Formula  Symmetry  Method  Remark  Formation energy [eV atom⁻¹]
Ca3Nb2O8  R-3m, no. 166  optB88-vdW  doubtful: it includes the strain energy of another functional's geometry  -3.23
Sb2Se2Te  R3m, no. 160  LDA  -  -0.24